Calculated properties

[LDA] Cl1 P1 Pb1 Ta1 in No. 156, sheet, 2L: N(E) within ~0.2 eV of EF = 0.353 states/eV per atom
[PBE] hcp Fe in No. 194 (remark: doubtful): N(E) within ~0.2 eV of EF = 1.254 states/eV per atom, mean Fermi velocity ⟨vF⟩ = 3.620 10⁵ m/s
[LDA] intermetallic MnFeNi2(100) slab in No. 119, 7.1 Å thick film: N(E) within ~0.2 eV of EF = 1.124 states/eV per atom, spin polarisation of the electronic states near the Fermi level = -48.44 %, maximum spin magnetic moment on a single atom = 3.929 μ_B
[LDA] titanium bromide TiBr3 in No. 2, sheet, 1L nanosheet (remark: doubtful): N(E) within ~0.2 eV of EF = 0.589 states/eV per atom, spin polarisation of the electronic states near the Fermi level = 99.59 %
[PBE] Ti2GeSi3 in C2, (100) surface, 4.2 Å film: N(E) within ~0.2 eV of EF = 0.630 states/eV per atom
[r2SCAN] osmium antimonide OsSb2, (100) film, ca. 9 Å thick, outermost antimony exchanged for phosphorus: N(E) within ~0.2 eV of EF = 0.442 states/eV per atom
[r2SCAN+rVV10] L12 Pt3Zn in Pm-3m: N(E) within ~0.2 eV of EF = 0.866 states/eV per atom, mean Fermi velocity ⟨vF⟩ = 4.270 10⁵ m/s
[vdW-DF] hexagonal Laves phase YOs2(10-10) slab, 4.5 Å thick film: N(E) within ~0.2 eV of EF = 1.377 states/eV per atom
[RPBE] CoAl2 in P2/m, (001) surface, 6.3 Å film: N(E) within ~0.2 eV of EF = 0.623 states/eV per atom
[PBEsol] intermetallic TaW2Mo2(110) slab in No. 139, 9.0 Å thick film: N(E) within ~0.2 eV of EF = 0.737 states/eV per atom
[LDA] titanium tin selenide TiSnSe4 in No. 12, sheet, 2L: N(E) within ~0.2 eV of EF = 0.248 states/eV per atom
[LDA] C1 N1 Ti2(110) slab in No. 123, 8.6 Å thick film: N(E) within ~0.2 eV of EF = 0.271 states/eV per atom
[PBEsol] intermetallic TiMo in No. 65: N(E) within ~0.2 eV of EF = 1.164 states/eV per atom, mean Fermi velocity ⟨vF⟩ = 4.559 10⁵ m/s
[LDA] Mo1 Nb1 S3 Se1 in No. 8: N(E) within ~0.2 eV of EF = 0.477 states/eV per atom
[LDA] intermetallic RuIr(110) slab in No. 123, 5.7 Å thick film: N(E) within ~0.2 eV of EF = 1.434 states/eV per atom
[LDA] ruthenium gold germanide RuAuGe2 in No. 31, (100) facet, 3.7 Å thick film: N(E) within ~0.2 eV of EF = 0.858 states/eV per atom
[PBE] WMoGe2Si2 in Cmmm: N(E) within ~0.2 eV of EF = 0.162 states/eV per atom, modulus of rigidity (Hill average) = 160.5 GPa, Young's modulus E in the Hill approximation = 375.0 GPa, Poisson's ratio (Hill) = 0.168, longitudinal wave velocity of the polycrystalline aggregate = 6.622 km s⁻¹, aggregate shear-wave velocity VS = 4.183 km s⁻¹
[PBEsol] titanium tantalum silicide TiTaSi2 in No. 71, (100) facet, 5.3 Å thick film: N(E) within ~0.2 eV of EF = 0.792 states/eV per atom
[r2SCAN] C1 N3 Ti4(110) slab in No. 123, 8.5 Å thick film: N(E) within ~0.2 eV of EF = 0.360 states/eV per atom
[r2SCAN] monoclinic CoGe(110) slab, 10.7 Å thick film: N(E) within ~0.2 eV of EF = 0.715 states/eV per atom
[PBEsol] MnSe in Fm-3m, (001) surface, 13.1 Å film (remark: not the ground state): N(E) within ~0.2 eV of EF = 0.628 states/eV per atom, spin polarisation of the electronic states near the Fermi level = -16.47 %, maximum spin magnetic moment on a single atom = 3.979 μ_B
[PBEsol] L10 NiCu(110) slab in No. 123, 10.5 Å thick film: N(E) within ~0.2 eV of EF = 1.632 states/eV per atom
[PBE] intermetallic RuNiAl2(110) slab in No. 123, 8.4 Å thick film: N(E) within ~0.2 eV of EF = 0.542 states/eV per atom
[LDA] B1 In1 P2(11-20) slab in No. 156, 5.5 Å thick film: N(E) within ~0.2 eV of EF = 0.321 states/eV per atom